Computed values

orthorhombic ScNi2Ge in Cmcm, orthorhombic by r2SCAN -> interband ε2 (3 eV) 16, interband ε2 (5 eV) 7.5
rhombohedral copper indium telluride in R3m, rhombohedral by r2SCAN+rVV10 -> interband ε2 (3 eV) 9.6, interband ε2 (5 eV) 10
tetragonal ScMg4Pt5 in P4/mmm, tetragonal by r2SCAN -> interband ε2 (3 eV) 7.5, interband ε2 (5 eV) 7.5
orthorhombic ZrTi4In in Cmmm, orthorhombic by r2SCAN -> interband ε2 (0.5 eV) 57, interband ε2 (0.75 eV) 44, interband ε2 (1 eV) 41, interband ε2 (1.25 eV) 40, interband ε2 (1.5 eV) 32, interband ε2 (2 eV) 25
Ca3Pd5Al2 in P4/mbm by r2SCAN -> interband ε2 (0.5 eV) 70, interband ε2 (0.75 eV) 45, interband ε2 (1 eV) 32, interband ε2 (1.25 eV) 19, interband ε2 (1.5 eV) 11, interband ε2 (2 eV) 6.9
RuAuZn in P4/nmm by r2SCAN -> interband ε2 (0.5 eV) 28, interband ε2 (0.75 eV) 30, interband ε2 (1 eV) 46, interband ε2 (1.25 eV) 44, interband ε2 (1.5 eV) 56, interband ε2 (2 eV) 27
tetragonal LaIr2P2 in I4/mmm, tetragonal by r2SCAN -> interband ε2 (0.5 eV) 26, interband ε2 (0.75 eV) 26, interband ε2 (1 eV) 21, interband ε2 (1.25 eV) 21, interband ε2 (1.5 eV) 16, interband ε2 (2 eV) 13
orthorhombic Zr3Ru in Cmcm, orthorhombic by r2SCAN -> interband ε2 (3 eV) 17, interband ε2 (5 eV) 10
orthorhombic CaPd2Al5 in Immm, orthorhombic by r2SCAN -> interband ε2 (3 eV) 13, interband ε2 (5 eV) 5.0
tetragonal Pt5AlP in P4/mmm, tetragonal by r2SCAN -> interband ε2 (0.5 eV) 11, interband ε2 (0.75 eV) 18, interband ε2 (1 eV) 21, interband ε2 (1.25 eV) 30, interband ε2 (1.5 eV) 42, interband ε2 (2 eV) 35
Mg2Al in Cmcm by r2SCAN -> interband ε2 (3 eV) 4.9, interband ε2 (5 eV) 0.86
tetragonal Ti2MoPt in P4/mmm, tetragonal by r2SCAN -> interband ε2 (0.5 eV) 51, interband ε2 (0.75 eV) 37, interband ε2 (1 eV) 30, interband ε2 (1.25 eV) 34, interband ε2 (1.5 eV) 39, interband ε2 (2 eV) 36
monoclinic CaMg11Zn in C2/m, monoclinic by r2SCAN -> interband ε2 (0.5 eV) 161, interband ε2 (0.75 eV) 78, interband ε2 (1 eV) 55, interband ε2 (1.25 eV) 41, interband ε2 (1.5 eV) 31, interband ε2 (2 eV) 14
orthorhombic SrRh2Al10 in Cmcm, orthorhombic by r2SCAN -> interband ε2 (3 eV) 19, interband ε2 (5 eV) 8.0
hexagonal Nb4SnC2Bi in P-6m2, hexagonal by r2SCAN -> interband ε2 (0.5 eV) 65, interband ε2 (0.75 eV) 39, interband ε2 (1 eV) 42, interband ε2 (1.25 eV) 34, interband ε2 (1.5 eV) 29, interband ε2 (2 eV) 18
monoclinic CaSc2Zr3N6 in C2/m, monoclinic by r2SCAN -> interband ε2 (0.5 eV) 12, interband ε2 (0.75 eV) 4.6, interband ε2 (1 eV) 2.7, interband ε2 (1.25 eV) 1.3, interband ε2 (1.5 eV) 0.75, interband ε2 (2 eV) 0.40
tetragonal Er2CoGa8 in P4/mmm, tetragonal by r2SCAN -> interband ε2 (0.5 eV) 41, interband ε2 (0.75 eV) 33, interband ε2 (1 eV) 41, interband ε2 (1.25 eV) 40, interband ε2 (1.5 eV) 33, interband ε2 (2 eV) 32
monoclinic Rh4Sn3Te in Pm, monoclinic by r2SCAN -> interband ε2 (3 eV) 15, interband ε2 (5 eV) 11
Ni2AsTe in P-6m2 by r2SCAN -> interband ε2 (3 eV) 6.8, interband ε2 (5 eV) 8.4
orthorhombic YRhIr in Imma, orthorhombic by r2SCAN -> interband ε2 (3 eV) 15, interband ε2 (5 eV) 7.0
orthorhombic VNiAs2 in Pnma, orthorhombic by r2SCAN -> interband ε2 (0.5 eV) 50, interband ε2 (0.75 eV) 41, interband ε2 (1 eV) 33, interband ε2 (1.25 eV) 26, interband ε2 (1.5 eV) 22, interband ε2 (2 eV) 21
orthorhombic La3Zn4Ge4 in Immm, orthorhombic by r2SCAN -> interband ε2 (3 eV) 18, interband ε2 (5 eV) 7.9
cubic ScHfMo4 in F-43m, cubic by r2SCAN -> interband ε2 (0.5 eV) 62, interband ε2 (0.75 eV) 53, interband ε2 (1 eV) 48, interband ε2 (1.25 eV) 41, interband ε2 (1.5 eV) 43, interband ε2 (2 eV) 38
orthorhombic La5Au2Si2 in Cmce, orthorhombic by r2SCAN -> interband ε2 (0.5 eV) 84, interband ε2 (0.75 eV) 52, interband ε2 (1 eV) 33, interband ε2 (1.25 eV) 23, interband ε2 (1.5 eV) 19, interband ε2 (2 eV) 14